Computed values

When Si4GeC3 (space group P-43m, No. 215) is calculated with DFT-PBE, the atomic volume is 13.0 Å^3/atom.

When cobalt(II) chloride (CoCl2) (space group P-3m1, No. 164) is calculated with r2SCAN+rVV10, the total magnetic moment per atom is 1.00 μB per atom.

When RhCo6Ni (space group Pm) is calculated with PET-OMat-S (machine-learned potential) (remark: without LO-TO splitting), the highest-frequency Γ mode without LO–TO splitting is 273 cm-1.

We ran DFT-PBEsol on TaRePb2Si2 (space group C2/m, No. 12) and found that its ΔEf is 0.45 eV/atom.